First-principles data

compound	space group	system	method	remark	result
β-K2SO4-type Ba<sub>2</sub>SiO<sub>4</sub>	-	sodium substitutional on barium (20-fold site), 1 in 8	r²SCAN	-	lattice constant a 7.501 Å; lattice constant b 5.783 Å; lattice constant c 10.34 Å; mean distance from the doped site to its nearest neighbour 2.470 Å; change in volume per atom 0.258 %
AgSn<sub>5</sub>	Fmmm, No. 69	indium substitutional on silver, 1 in 4	HSE	-	density of states within about 0.4 eV of the Fermi level 0.423 states/eV per atom
TbNiSb2	P4/nmm	(100) surface, 8.6 Å film	PBEsol+DMFT	-	largest lasting moment of a d shell in the paramagnet 0.114 μB; largest instantaneous moment of a d shell 0.973 μB; mass enhancement of the quasiparticles 1.165
Rb<sub>2</sub>Mo<sub>3</sub>As<sub>3</sub>	P-6m2, No. 187	cesium substitutional on rubidium (site 1 of 2), 1 in 8	r²SCAN+D3(BJ)-ATM	-	density of states within about 0.4 eV of the Fermi level 0.507 states/eV per atom
MgSnAt<sub>4</sub>	C2/m, No. 12	-	LDA	-	volume 38.8 Å³/atom
LaCuO<sub>3</sub>	Ama2, No. 40	calcium substitutional on lanthanum, 1 in 8	GGA-PBEsol	-	net spin moment of the cell 1 μB; largest spin moment on one atom 0.108 μB
LaCuSe<sub>2</sub>	P2<sub>1</sub>/c, No. 14	antimony substitutional on selenium (3-fold site), 1 in 16	vdW-DF3-opt2	-	computed widest gap near the Fermi level 0.631 eV; computed gap between filled and empty levels 0.000 eV
Co<sub>2</sub>AsTe<sub>2</sub>	P6<sub>3</sub>/mmc, No. 194	2D sheet, 3 layers	HSE03	doubtful	work function 4.99 eV
SrSnS<sub>3</sub>	R-3, No. 148	(11-20) facet, 10.2 Å film	r²SCAN	-	electron affinity 4.61 eV
ordered AuBr<sub>0.5</sub>I<sub>0.5</sub>	P4<sub>2</sub>cm, No. 101	-	PET-OMat-S+D3(BJ) (machine-learned potential)	-	elastic constant C44 8.58 GPa; Poisson's ratio (Hill average) 0.337
MgCd<sub>2</sub>Se<sub>3</sub>	P-3m1, No. 164	(10-10) facet, 13.7 Å film	LAK	-	electron affinity 4.88 eV
La<sub>2</sub>FeZnO<sub>6</sub>	R-3, No. 148	neutral iron-on-lanthanum antisite defect, 40-atom cell, from the pure elements	r²SCAN	doubtful: the cells may differ in a second way, such as a distortion that only some of them made, so their differences needn't come from the stated change	formation energy 7.25 eV
A15 V<sub>3</sub>Co	-	manganese substitutional on vanadium, 1 in 24	GAM	doubtful: it includes the strain energy of another functional's geometry	substitution energy 0.37 eV
Mg<sub>2</sub>V<sub>2</sub>O<sub>7</sub>	C2/m, No. 12	-	HSE	-	shortest distance between two atoms 1.679 Å
Pd2Ge	I4/mmm	-	r²SCAN	-	lattice constant a 4.000 Å; lattice constant c 6.163 Å
Ta<sub>2</sub>Mo<sub>2</sub>C<sub>3</sub>	C2/m, No. 12	(010) facet, 7.7 Å film	HSE	-	work function 3.88 eV
Zn<sub>3</sub>Sn<sub>2</sub>O<sub>7</sub>	Cmc2<sub>1</sub>, No. 36	neutral interstitial hydrogen atom, 48-atom cell, from the pure elements	LDA	doubtful: it includes the strain energy of another functional's geometry	formation energy -0.24 eV
CoNi<sub>2</sub>Cu<sub>2</sub>	I4mm, No. 107	-	PBEsol+DMFT	-	largest lasting moment of a d shell in the paramagnet 1.159 μB; largest instantaneous moment of a d shell 1.701 μB; mass enhancement of the quasiparticles 2.603
B2 RuSi	-	indium substitutional on ruthenium, 1 in 16	r²SCAN	doubtful: two programs disagree under PBEsol	substitution energy 5.54 eV
Hf2Nb2CN2	Imm2	(100) surface, 11.0 Å film	TASK	-	work function 2.36 eV
Rh<sub>2</sub>In<sub>3</sub>	P-3m1, No. 164	(0001) facet, 21.9 Å film	HSEsol	-	density of states within about 0.2 eV of the Fermi level 0.430 states/eV per atom
AuGaTe<sub>2</sub>	I-42d, No. 122	neutral gold vacancy defect, 32-atom cell, from the pure elements	r²SCAN	-	formation energy 0.01 eV
BaCuAsS<sub>4</sub>	I-4, No. 82	neutral arsenic-on-copper antisite defect, 28-atom cell, from the pure elements	SevenNet-0+D3(BJ) (machine-learned potential)	-	formation energy -0.95 eV
Y<sub>3</sub>NiGa<sub>3</sub>Si<sub>2</sub>	P-62m, No. 189	(10-10) facet, 5.9 Å film	HSEsol	-	computed band gap 0.00 eV
B<sub>2</sub>PSb	R3m, No. 160	-	rev-vdW-DF2	-	computed smallest direct gap 1.042 eV
SrAuSbTe<sub>3</sub>	P2<sub>1</sub>/m, No. 11	(010) facet, 4.4 Å film	r²SCAN	-	electron affinity 4.09 eV
ordered LaP<sub>0.2</sub>As<sub>0.8</sub>	Immm, No. 71	(100) facet, 4.3 Å film	LDA	-	electron affinity 2.79 eV
thortveitite-type In<sub>2</sub>Si<sub>2</sub>O<sub>7</sub>	-	selenium substitutional on indium, 1 in 6	r²SCAN	-	substitution energy 5.85 eV
Heusler MnCo<sub>2</sub>Si	-	gallium substitutional on silicon, 1 in 8	AM05	-	density of states within about 0.4 eV of the Fermi level 0.422 states/eV per atom; spin polarisation near the Fermi level 59.70 %; net spin moment of the cell 38.98 μB; largest spin moment on one atom 2.925 μB
Ru2NiCuAl2	P4mm	neutral Ni-on-Cu antisite, 24-atom cell	HISS	-	density of states within about 0.4 eV of the Fermi level 0.424 states/eV per atom
ordered HfS<sub>1.5</sub>Te<sub>0.5</sub>	Pm, No. 6	-	rev-vdW-DF2	-	formation energy -1.55 eV/atom
CoAu5In4	Cm	(010) surface, 6.6 Å film	PET-OMat-S (machine-learned potential)	-	surface energy 0.70 J/m2